First-principles data

## surface-fluorinated monoclinic HfO2(-111) (F coverage: 18.3 atoms/nm²), reaction Hf(dmae)* + 3 F* → Hf vacancy + HfF3(dmae)(g) (dmae = 2-dimethylaminoethoxide) at a top Hf atom (originally bonded to 6 F; already out on the surface, 6.3 Å from its lattice site), restructured surface, 1.31 nm² supercell
ωB97M-V//r2SCAN+rVV10 results
remark: not checked against measurements; the surface has many rebuilt forms, and lower ones may exist; the surface is metastable, as it has a lower form
desorption energy of the etch product: 3.08 eV

## a bilayer of GaSe-type GaInSe2 (Se-Ga-In-Se from the bottom) on GaSe-type GaInSe2 (Se-In-Ga-Se from the bottom) in AbbA CbbC stacking, sites lettered from the bottom, anions in capitals
rev-vdW-DF2 results
remark: not checked against measurements
interlayer shear mode of rigid layers: 15.1 cm-1
interlayer breathing mode of rigid layers: 22.8 cm-1

## Si₃≡C• centre near the nitrided SiO2/4H-SiC interfaces on the polar faces, 0.9 Å into the 4H-SiC from interface 2, the C face, (000-1), of 4H-SiC against nitrided SiO2, total charge 0, reaction: C-H + H′2 → C-H′ + HH′
HISS results
remark: one path at one site in one model; the same calculation in HSE06 missed its lab check
energy of the initial state relative to the neutral passivated site alone and H2 in the gas: 0.94 eV
energy of the transition state relative to the neutral passivated site alone and H2 in the gas: 3.69 eV
energy of the final state relative to the neutral passivated site alone and H2 in the gas: 0.94 eV

## a 6-atom Sb cluster on Si(100)-(2×1), with one H on each dimer atom, lowest heaped or upright form
r2SCAN+rVV10 results
shortest Sb-Sb distance within the cluster: 2.84 Å
shortest distance to a surface H atom: 2.74 Å
net Bader charge on the cluster: 0.10 e
net Hirshfeld spin moment on the cluster: 0.0 μB
adhesion energy against the free cluster frozen in this shape (positive if bound): 0.83 eV

## amorphous ternary oxide containing indium and gallium in a mole ratio of 1 to 5, O atom (bonded to 2 In and 2 Ga; 4.00 Å from the defect) at an O vacancy with two H 4.2 and 7.2 Å away (charge +2; as one H on metal and a hydroxyl; the missing O was bonded to 3 Ga; the metals nearest to the vacant site are Ga at 1.9 Å, Ga at 2.2 Å, Ga at 2.3 Å, Ga at 3.0 Å and Ga at 3.0 Å)
HSE06 on r2SCAN geometries results
remark: such values missed their lab check; a learned potential made the glass
quadrupole coupling C_Q of ¹⁷O: -2.27 MHz

## amorphous Si44O66 (SiOₓ, x = 1.5), one He atom, guest in the most stable position of one cell, its centre 3.04 Å from the nearest atom of the empty glass, nearest guest–host pair He–O at 3.04 Å
rev-vdW-DF2 on r2SCAN+rVV10 geometries results
remark: not checked against measurements; the glass is a bond-switching model
solution energy (from the free gas, negative if bound): -0.06 eV

## hexagonal lanthana (space group P-3m1), Fe_{La}
r2SCAN with HSE06 band edges results
remark: such peaks were too low in GaN; this method missed its lab check on levels
emission peak if radiative (hole capture at charge -1): 1.79 eV

## extra tin atom in H-free silicon oxycarbide glass containing 9% C, charge q = +2, EF − E_VBM = Eg/2, mean of the per-cell minimum-energy sites
r²SCAN results
remark: not checked against measurements; the glass is a bond-switching model
solution energy (against bulk Sn): 2.29 eV
solution energy (against a free Sn atom): -0.84 eV

## the reaction CH2NCH* → CH2* + HCN* on Al-terminated Ni2Al3(10-11)
r2SCAN+rVV10//rev-vdW-DF2 results
remark: the same calculation in rev-vdW-DF2 missed its lab check
activation barrier from the adsorbed reactant: 0.99 eV

## bare Ni(111), Cl atom (in Cl4Mo; bonded to Mo, and to Ni of the surface; one of 2 alike) of the adsorbed product of the step MoCl5 → MoCl4* + Cl*, coverage 1.20 per nm²
PBEsol ΔSCF on r2SCAN+rVV10 geometries results
remark: its lab check passed, but had no case like this; the product may have lower forms
core-level Cl 2p3/2 binding energy (from the Fermi level, calibrated to one measured line): 198.42 eV

## Sb (antimony) (space group R-3m), (01-12) cleavage, A7 crystal structure, cut where the interlayer distance is 2.92 Å
RPBE on rescaled r2SCAN geometries results
remark: not checked against measurements; may depend on the slab's thickness
relaxed work of separation (both faces together, in the 1×1 cell): 0.345 J/m²

## cubic Y2O3 (space group Ia-3), F on O's site next to N on O's site, charge -1, spin 1/2, about C1 symmetry, nucleus: Y with 6 O at 2.28 to 2.34 Å, 3.84 Å from the atom with the most spin
PBEsol on HSE06 geometries results
remark: hardly checked against measurements for such a metal; this charge is never the stable one; the orbital term is left out, and may be large; the isotropic part lacks core polarization
isotropic ⁸⁹Y hyperfine coupling a: -33.3 MHz
axial ⁸⁹Y hyperfine coupling b (A∥ = a + 2b): -1.28 MHz

## amorphous In-Zn oxide (In:Zn = 5:1), O atom (bonded to 3 In and 1 Zn; 3.00 Å from the defect) at interstitial H (charge -1; as H on metal; nearest metals In at 1.8 Å, In at 1.9 Å, Zn at 2.2 Å, Zn at 3.5 Å and In at 3.5 Å)
r²SCAN results
remark: such values missed their lab check; a learned potential made the glass; usually not the lowest form at this charge; the sign means little, as η is near 1
quadrupole coupling C_Q of ¹⁷O: 1.42 MHz
field-gradient asymmetry η: 0.90

## amorphous AlOF model, ligand transfer F* + CCl4 → Cl* + CFCl3, which hands Cl to a top Al atom (originally bonded to 4 F and 2 O), surface area of 1.39 nm² per cell
RPBE//r2SCAN+rVV10 results
remark: not checked against measurements; includes a rearrangement after desorption; one site of one small amorphous model; the starting site has a lower form
desorption energy of the gaseous product: -1.46 eV

## clean GaN(10-10) surface after uptake of 8.1 Cl atoms/nm², surface area of 0.99 nm² per cell
r2SCAN+rVV10 results
remark: a rebuilt layer, which a real surface needn't reach
mean Bader charge (added Cl bonded to 1 Ga): -0.58 e
mean Cl-Ga bond length (added Cl bonded to 1 Ga): 2.141 Å

## bare Ru(0001) surface, band of the symmetric Ru-O stretch of O bonded to three Ru (one mode per cell) at the reacting site after the step OMe* → O* + CH3* (earlier: OMe is adsorbed alone), in-plane cell area of 1.0 nm²
PBEsol results
remark: not checked against measurements; the product may have lower forms
infrared intensity (per cell, field normal to the surface): 2.9 km/mol

## H/Si0.5Ge0.5(100)-(2×1) at a coverage of one H on each dimer atom, etch step (*Ge)(*Si)Si(OH)2 + H2O(g) + H2O(g) → (*Si)Si(OH)3 + *GeH + H2O(g) (H2O breaking the Si-Ge back bond, with a second H2O as the proton's relay; once the site has reacted with 1 H2O), Si site (starting bonds O 1.64, O 1.65, Si 2.36, Ge 2.40 Å) whose 2.40 Å bond is broken, cell area 1.22 nm²
transition-state theory on r2SCAN+rVV10 results
remark: this method missed its lab check on barriers; one random arrangement of the alloy
log10 of the rate constant of crossing the barrier in s⁻¹ (from the adsorbed state, 25 °C): -7.9
log10 of the rate constant of crossing the barrier in s⁻¹ (from the adsorbed state, 250 °C): 0.4
log10 of the rate constant of crossing the barrier in s⁻¹ (from the adsorbed state, 600 °C): 4.7

## pristine Cu2O(111), C atom (in C2H5; bonded to 2 H and C, and to O of the surface) of reacted ZnEt2 (split into C2H5Zn (on Cu and O) and C2H5O (with O from the slab, with no bond to the surface)), adsorption density 0.81 nm⁻²
HSE06 ΔSCF on r2SCAN+rVV10 geometries results
remark: not checked against measurements; another termination may be more stable; the surface is metastable, as it has a lower form; includes a rearrangement of the slab; other products may be lower; less sure, as electrons probably drifted into a level that the hole pulls down
core-level C 1s binding-energy shift (relative to C bonded to 2 H, C and Zn in gaseous ZnEt2): 1.93 eV

## Rh5 on θ-TaN(0001) terminated by a full NH layer in place of the next N
PBEsol results
remark: an idealized termination; the same calculation in r2SCAN+rVV10 missed its lab check; reactions weren't searched for, so a lower one may exist
energy of a form that breaks surface bonds, relative to the lowest intact form: -1.56 eV

## amorphous ternary oxide containing indium and gallium in a mole ratio of 2 to 1, In atom (bonded to 5 O and 1 H; to 6 O without the defect; 2.27 Å from the defect) at an O vacancy holding one H (charge -1; as H on metal; the missing O was bonded to 2 In and 1 Ga; nearest metals Ga at 1.9 Å, In at 2.2 Å, In at 2.3 Å, In at 3.0 Å and In at 3.6 Å)
r²SCAN results
remark: not checked against measurements; a learned potential made the glass; it may ionize in a larger cell; metals trap two of the electrons, and in HSE06 such forms are almost never as stable as charge +1; includes a lasting rearrangement of the glass; without the cell's charged background, about 0.2 eV higher per unit of positive charge; with the core hole its sign may differ
initial-state In 1s binding-energy shift (relative to its element's mean in the defect-free film): 0.37 eV
initial-state In 1s binding-energy shift (relative to the same atom without the defect): 0.17 eV

## Co (cobalt) (space group P6_3/mmc), ledge along [-12-10] on the (10-10)-oriented surface, not reconstructed, height of one monolayer
LDA on rescaled PBEsol geometries results
remark: not checked against measurements; not resolved from the numerical error
step-step repulsion coefficient A (in an energy per length of A/w² for terraces of width w): 98 meV Å

## amorphous phase of In-Ga-Zn-O with 1:1:2 cation stoichiometry, In atom (bonded to 6 O at 2.10 to 2.54 Å), sample 7, generated by quenching, no defect introduced
r²SCAN results
remark: such values missed their lab check, which had only other elements; a learned potential made the glass
quadrupole coupling C_Q of ¹¹⁵In: -246 MHz
field-gradient asymmetry η: 0.26

## α-cristobalite SiO2(101) with a single-silanol density of 4.9 nm⁻², band of the Si-O stretch of O bonded to B and Si (mixed with the B-O stretch of OH bonded to B and Hf; one mode per cell) at the reacting site after the step B-O-H* + HfCl4 → B-O-HfCl3* + HCl (earlier: BCl3 binds at O-H and loses Cl as HCl, then H2O replaces the grafted group's Cl with OH, releasing HCl (twice)), in-plane cell area of 1.6 nm²
PBEsol results
remark: such values missed their lab check in r2SCAN+rVV10; the product may have lower forms
harmonic wavenumber: 1048 cm-1

## amorphous phase of In-Ga-Zn-O with 2:1:2 cation stoichiometry, Zn atom (bonded to 5 O; 3.54 Å from the defect) at an O vacancy (charge +2; the missing O was bonded to 2 In, 1 Ga and 1 Zn; nearest metals Ga at 1.6 Å, Zn at 1.9 Å, In at 2.5 Å, In at 2.7 Å and In at 3.3 Å)
HSE06 on r2SCAN geometries results
remark: such values missed their lab check; a learned potential made the glass; includes a lasting rearrangement of the glass
quadrupole coupling C_Q of ⁶⁷Zn: -8.9 MHz

## Pd2Si (palladium silicide) (space group P-62m), migration of the osmium interstitial
r²SCAN results
Bader charge of Os (in the lowest state): -1.12 e
magnetic moment of Os (in the lowest state): 0 μB
relaxation volume (in the lowest state): 18.2 Å³
shortest Os-Si distance (in the lowest state): 2.36 Å
shortest Os-Pd distance (in the lowest state): 2.90 Å

## reaction Ir(EtCp)(cod)* → Ir(cyclo[C(CHCH3)CHCHCHCH])(cod)* + H* on Ir(211) precovered with 5.5 H per nm², 1.82 nm² cell, cod: 1,5-cyclooctadiene
RPBE//rev-vdW-DF2 results
remark: the clean surface was searched harder than the layer
energy of the transition state less that on the clean surface, both relative to the gas: 1.48 eV

## amorphous ternary oxide containing gallium and zinc in a mole ratio of 1 to 5, O atom (bonded to 4 Zn; 2.92 Å from the defect) at an O vacancy (charge +2; the missing O was bonded to 1 Ga and 2 Zn; nearest metals Zn at 2.2 Å, Zn at 2.3 Å, Ga at 2.7 Å, Ga at 3.1 Å and Zn at 3.3 Å)
r²SCAN results
remark: not checked against measurements; a learned potential made the glass; includes a lasting rearrangement of the glass; without the cell's charged background, about 0.2 eV higher per unit of positive charge; with the core hole its sign may differ
initial-state O 1s binding-energy shift (relative to its element's mean in the defect-free film): 0.04 eV
initial-state O 1s binding-energy shift (relative to the same atom without the defect): 0.15 eV

## Sb2Te3 (antimony(III) telluride), knocked-on tellurium atom, tetradymite structure, PKA bonded to 3 Sb, 140-atom supercell at 0 K, r2SCAN+rVV10 lattice constants, recoil direction [-0.48 1 -0.52 -0.01], 46° off the nearest bond direction, impact parameter 0.2 Å to the Te atom 4.3 Å ahead, single trajectory at a PKA energy of 14.3 eV
RPBE on r2SCAN geometries results
remark: not checked against measurements
potential energy over the perfect crystal's (at the trajectory's highest frame): 9.57 eV

## bare Al(111), ordered monolayer of the phosphonic acid C18H39O3P (R-PO(OH)2 → RPO3H* + ½ H2, R = octadecyl), 4.84 molecules per nm², 1 per cell
r2SCAN+rVV10 on rev-vdW-DF2 geometries results
remark: not checked against measurements; a thicker slab binds a little more weakly
reaction energy per molecule (from the uncoated surface and the gas, negative if favourable): -3.93 eV

## MgO (magnesium oxide), Ag_{Mg}, charge +1, spin 1, about Oh symmetry, nucleus: Mg with 6 O at 2.08 to 2.13 Å, 3.01 Å from the atom with the most spin, mean of 12 alike
DD-PBE0 on HSE06 geometries results
remark: the sign means little, as η is near 1
quadrupole coupling eQVzz/h of ²⁵Mg: -1.43 MHz

## beta-Ga2O3 (space group C2/m), Be on Ga's site next to a vacancy of O, on the Ga site with 6 O neighbours at a mean 2.00 Å and the O site with 3 Ga neighbours at a mean 1.87 Å, net spin 1 μB at charge 0 and 0 μB at charge -1, in a metastable form at charge 0
HISS results
remark: one charge is never the lowest (negative U); such values missed their lab check
relaxation energy (charge 0, from the geometry of charge -1): 1.44 eV
Huang Rhys factor (charge 0, from the geometry of charge -1): 45
effective phonon energy (charge 0, along the 0/-1 configuration coordinate): 28 meV
relaxation energy (charge -1, from the geometry of charge 0): 1.60 eV
Huang Rhys factor (charge -1, from the geometry of charge 0): 41
effective phonon energy (charge -1, along the 0/-1 configuration coordinate): 35 meV

## one O atom on free-standing graphene with a six-atom hole (one ring) whose 6 rim atoms are replaced by O, at the penetration transition state
HSE06-D3(BJ) on r2SCAN+rVV10 geometries results
remark: the top is that of leaving the landing site, not of the opening itself; changing places with one of the sheet's atoms may be far easier
net spin moment: 2 μB